Simulation summary

When Al6Ga12Cr (P-1) is calculated with DFT (r2SCAN), the mean Bader basin volume (Cr) is 14.0 Å³, the mean Bader basin volume (Ga) is 20.7 Å³ and the mean Bader basin volume (Al) is 12.9 Å³.

We ran DFT (r2SCAN) on IrCoMn2Ti2Ge2 (P-4m2) and found that its mean Bader basin volume (Ti) is 8.9 Å³, its mean Bader basin volume (Mn) is 11.9 Å³, its mean Bader basin volume (Co) is 13.2 Å³, its mean Bader basin volume (Ir) is 19.0 Å³ and its mean Bader basin volume (Ge) is 13.8 Å³.